When Ga$_4$InAg$_4$ (space group P4$_2$/nmc, no. 137) is calculated with r²SCAN, the optical absorption per unit volume of a small spherical particle in water between 400 and 700 nm is 9.9 μm²/μm³ and the optical absorption per unit volume of a small spherical particle in water between 700 and 1350 nm is 2.8 μm²/μm³. When MgRh4B4 (space group P42/nmc) is calculated with r²SCAN, the zz component of the Mg electric-field-gradient tensor in its principal axis system is -2.10 ×10²¹ V/m², the EFG asymmetry parameter η at the Mg site is 0.00, the abs(C$_Q$) for Mg is 10.1 MHz, the frequency of the uppermost Mg NQR line is 3.03 MHz, the zz component of the Rh electric-field-gradient tensor in its principal axis system is -2.77 ×10²¹ V/m² and the EFG asymmetry parameter η at the Rh site is 0.39.